First-principles data

We ran r2SCAN+rVV10 on a-Te0.47S0.21Sb0.17Ge0.15 (remark: a learned potential made the glass) and found that its density ρ is 4.966 g/cm^3, its elastic modulus is 18.626 GPa, its average coordination number is 2.547, its bond length (mean) is 2.634 angstrom and its formation energy E_f is -0.057 eV per atom.
We ran r2SCAN meta-GGA on amorphous Ta72Hf22Zr6 oxide (remark: a learned potential made the glass) and found that its low-frequency dielectric constant is 17.175.
When a-Hf0.36Nb0.29Y0.29Si0.06O2 is calculated with r2SCAN+rVV10 (remark: a learned potential made the glass; this method failed its lab check; its conductivities tend to be low), the Allen–Feldman κ at 600 K is 0.958 W m-1 K-1.
When a-Zn0.42Zr0.3In0.28O1.44 is calculated with r2SCAN+rVV10 (remark: a learned potential made the glass), the minimum thermal conductivity at 300 K (Cahill-Pohl model) is 0.96 W m-1 K-1, the Cahill–Pohl κ_min in the high-temperature limit is 1.1 W m-1 K-1, the P-wave velocity VP is 5.30 km/s and the transverse elastic wave velocity is 2.66 km/s.
When a-Al0.6La0.4O1.5 is calculated with r2SCAN+rVV10 (remark: a learned potential made the glass), the specific heat capacity in the harmonic approximation at 100 K is 0.191 J/g·K, the specific heat capacity in the harmonic approximation at 150 K is 0.288 J/g·K, the specific heat capacity in the harmonic approximation at 200 K is 0.365 J/g·K, the specific heat capacity in the harmonic approximation at 250 K is 0.425 J/g·K, the specific heat capacity in the harmonic approximation at 300 K is 0.471 J/g·K and the specific heat capacity in the harmonic approximation at 400 K is 0.532 J/g·K.
When amorphous As48Te52 is calculated with r2SCAN+rVV10 (remark: a learned potential made the glass), the density ρ is 5.34 g/cm^3.
When a-Sb0.28Se0.25Ge0.24Te0.23 is calculated with r2SCAN+rVV10 (remark: a learned potential made the glass), the high-frequency relative permittivity (ε∞) is 17.8 and the εs is 36.7.
We ran r2SCAN+rVV10 on a-Zn0.74Hf0.15Sn0.11O1.26 (remark: a learned potential made the glass; this method failed its lab check; its conductivities tend to be low) and found that its thermal conductivity (Allen-Feldman, 300 K) is 0.806 W m-1 K-1 and its thermal diffusivity κ/(ρc) at 300 K is 0.296 mm²/s.
We ran r2SCAN+rVV10 on a-O-Ti (33.3 at.% Ti, balance O) (remark: a learned potential made the glass; this method failed its lab check; its conductivities tend to be low) and found that its Allen–Feldman κ at 100 K is 0.537 W m-1 K-1, its Allen–Feldman κ at 150 K is 0.803 W m-1 K-1, its Allen–Feldman κ at 200 K is 0.997 W m-1 K-1, its Allen–Feldman κ at 250 K is 1.14 W m-1 K-1, its Allen–Feldman κ at 400 K is 1.36 W m-1 K-1 and its Allen–Feldman κ at 500 K is 1.43 W m-1 K-1.
When amorphous hafnium silicon oxynitride (Si/(Hf+Si) = 0.22, N/(N+O) = 0.5) is calculated with r2SCAN+rVV10 (remark: a learned potential made the glass), the specific heat capacity in the harmonic approximation at 100 K is 0.114 J/g·K, the specific heat capacity in the harmonic approximation at 150 K is 0.168 J/g·K, the specific heat capacity in the harmonic approximation at 200 K is 0.212 J/g·K, the specific heat capacity in the harmonic approximation at 250 K is 0.246 J/g·K, the specific heat capacity in the harmonic approximation at 300 K is 0.273 J/g·K and the specific heat capacity in the harmonic approximation at 400 K is 0.309 J/g·K.
We ran HSE06 hybrid DFT on the O self-interstitial in a-O-Ge (33.3 at.% Ge, balance O) (remark: this method missed its lab check; a learned potential made the glass; only 3 of 6 sites gave a value) and found that its site-to-site standard deviation of the vertical transition level (0 → +1) relative to the valence band maximum is 0.16 eV.
When amorphous B70Si16Al14 oxide is calculated with r2SCAN+rVV10 (remark: a learned potential made the glass; the cells have voids; this method failed its lab check; its conductivities tend to be low), the Allen–Feldman κ at 100 K is 0.327 W m-1 K-1, the Allen–Feldman κ at 150 K is 0.441 W m-1 K-1, the Allen–Feldman κ at 200 K is 0.531 W m-1 K-1, the Allen–Feldman κ at 250 K is 0.605 W m-1 K-1, the Allen–Feldman κ at 400 K is 0.760 W m-1 K-1 and the Allen–Feldman κ at 500 K is 0.829 W m-1 K-1.
When a-Se0.7Ge0.19As0.11 is calculated with HSE06 hybrid DFT (remark: a learned potential made the glass), the computed bandgap without tail states is 2.364 eV.
When a-Si0.92B0.08O1.96 is calculated with r2SCAN meta-GGA (remark: a learned potential made the glass), the low-frequency dielectric constant is 3.601.
We ran r2SCAN meta-GGA on Ag substituting for In in a-O-In-Ga-Zn (14.3 at.% In, 14.3 at.% Ga and 14.3 at.% Zn, balance O) (site average) (remark: the same calculation in HSE06 failed its lab check; a learned potential made the glass) and found that its trap level Et − Ev (+/0) is -0.03 eV, its trap level Et − Ev (0/−) is 0.86 eV and its trap level Et − Ev (−/2−) is 1.35 eV.
When amorphous Ti70Si15Ge9La6 oxide is calculated with r2SCAN+rVV10 (remark: a learned potential made the glass; this method failed its lab check; its conductivities tend to be low), the Allen–Feldman κ at 600 K is 1.18 W m-1 K-1.